crystal & case & functional & remark & result \\
\hline
am-InGaZnO4 & Zn atom (bonded to 4 O; 3.31 Å from the defect) at an O vacancy (charge +2; the missing O was bonded to 2 In and 2 Ga; nearest metals Ga at 2.2 Å, In at 2.3 Å, Ga at 2.3 Å, In at 2.7 Å and Zn at 3.0 Å) & r2SCAN & such values missed their lab check; a learned potential made the glass; includes a lasting rearrangement of the glass & quadrupole coupling C_Q of ⁶⁷Zn -14.7 MHz; field-gradient asymmetry η 0.31 \\
amorphous phase of In-Ga-Zn-O with 5:1:6 cation stoichiometry & Zn atom (bonded to 5 O at 2.01 to 2.19 Å), non-defective cell, melt-quench realization 2 & LAK on r2SCAN geometries & such values missed their lab check; a learned potential made the glass & quadrupole coupling C_Q of ⁶⁷Zn 10.5 MHz \\
amorphous In-Ga-Zn oxide (In:Ga:Zn = 2:1:2) & Zn atom (bonded to 4 O; 3.74 Å from the defect) at interstitial H (charge -1; as a hydroxyl; nearest metals Ga at 2.5 Å, Ga at 2.6 Å, Zn at 2.7 Å, Zn at 2.7 Å and Zn at 3.0 Å) & LAK on r2SCAN geometries & such values missed their lab check; a learned potential made the glass; it may ionize in a larger cell; metals trap two of the electrons, and in HSE06 such forms are almost never as stable as charge +1; includes a lasting rearrangement of the glass & quadrupole coupling C_Q of ⁶⁷Zn -17.1 MHz \\
non-crystalline In-Zn oxide of metal composition In:Zn = 1:3 & Zn atom (bonded to 4 O at 1.95 to 2.02 Å) (the lower in coupling of 2 such), non-defective cell, melt-quench realization 2 & HSE06 on r2SCAN geometries & such values missed their lab check; a learned potential made the glass & quadrupole coupling C_Q of ⁶⁷Zn -15.3 MHz \\